DFT results

At the PBEsol against the same mixture level, NiSi4 [P-3m1] (compare: mixture) shows a ΔE vs. competing-phase mixture (PBEsol) of 147 meV atom⁻¹. According to PBEsol against the same mixture, Th₅SbTe₄ [I4/m] (compare: mixture) has a ΔE vs. competing-phase mixture (PBEsol) of 85 meV atom⁻¹. At the PBEsol against the same mixture level, LiBePdBr5 [Pm] (compare: mixture) shows a ΔE vs. competing-phase mixture (PBEsol) of 37 meV atom⁻¹. According to PBEsol against the same mixture, Be₂SiS₄ [I-42m] (compare: mixture) has a ΔE vs. competing-phase mixture (PBEsol) of 34 meV atom⁻¹.